Computed values

ωB97M-V//r2SCAN+rVV10 run on hydroxylated monoclinic HfO2(-111) with 2.3 terminal OH, 2.3 bridging OH and 2.3 H2O per nm², with NH3 adsorbed, non-dissociative adsorption, θ = 0.76 nm⁻² (remark: not checked against measurements) finished: adsorption energy E_ads (negative = exothermic) = -1.18 eV
ωB97M-V//r2SCAN+rVV10 run on SiMe3Cl adsorbed on α-cristobalite SiO2(101) with 2.4 OSiMe3 and 2.4 OH per nm², coverage 0.61 per nm², intact (remark: not checked against measurements; one of several forms of this termination) finished: adsorption energy E_ads (negative = exothermic) = -0.48 eV
ωB97M-V//r2SCAN+rVV10 run on BF3 on NH2/H-terminated Si(100)-(2×1), one of each per dimer, with the NH2 groups all on one side of the dimer row, non-dissociative adsorption, θ = 0.85 nm⁻² (remark: not checked against measurements) finished: adsorption energy E_ads (negative = exothermic) = -1.48 eV
rev-vdW-DF2//r2SCAN+rVV10 run on adsorption system of C2H5 on hydroxylated Al2O3(0001) (α phase), 15.3 bridging OH nm^-2, non-dissociative adsorption, θ = 0.73 nm⁻² (remark: not checked against measurements) finished: adsorption energy E_ads (negative = exothermic) = -0.29 eV